First-principles data

Crystal & Space group & Case & Method & Result & measured \\
\hline
CrFe2AlGe2 & Cmmm, No. 65 & - & r2SCAN & density 6.14 g/cm³; ΔE vs. competing phases 143 meV atom⁻¹; cohesive energy of the solid 4.00 eV/atom; DOS(EF) 0.47 per eV per atom & - \\
PtZnGa & Pnma, No. 62 & - & r2SCAN & cell volume per atom 15.2 Å³ per atom & - \\
NaCl & R3m, No. 160 & - & LDA & calculated Eg 4.69 eV & NaCl (NaCl structure, Fm-3m): band gap 8.5 eV (approximate value) \\
EuCr2As2 & I4/mmm, No. 139 & - & r2SCAN & largest site-resolved magnetic moment 6.81 μ_B; saturation magnetization 0.00 T; abs(P(EF)) 0.0 %; magnetic energy difference ΔE = E_other − EFM (lowest-energy other order) -181 meV per magnetic atom & - \\
ZrTaRu2 & Fm-3m, No. 225 & - & r2SCAN & heat of formation -0.52 eV/atom & - \\
ZrGa4 & P4/mmm & no spin & PBE & heat of formation -0.36 eV/atom & - \\
CePtAl4Ge2 & R-3m, No. 166 & - & r2SCAN & largest site-resolved magnetic moment 1.01 μ_B; saturation magnetization 0.00 T; abs(P(EF)) 0.0 %; magnetic energy difference ΔE = E_other − EFM (lowest-energy other order) -16 meV per magnetic atom & - \\
Co2Ni2Be & I4/mmm, No. 139 & - & r2SCAN & heat of formation -0.16 eV/atom & - \\
BaB2O2F4 & P21/c, No. 14 & - & r2SCAN & density 3.42 g/cm³; ΔE vs. competing phases 54 meV atom⁻¹; cohesive energy of the solid 5.90 eV/atom & - \\
LaPI & P21/c, No. 14 & - & r2SCAN+rVV10 & magnetic moment 0.00 μB/atom & - \\
NaBiHf2O6 & Pmc21, No. 26 & - & r2SCAN & density 8.75 g/cm³; ΔE vs. competing phases 8 meV atom⁻¹; cohesive energy of the solid 6.19 eV/atom & - \\
FeZrCl6 & P-31c & - & r2SCAN+U+rVV10 & heat of formation -1.76 eV/atom & - \\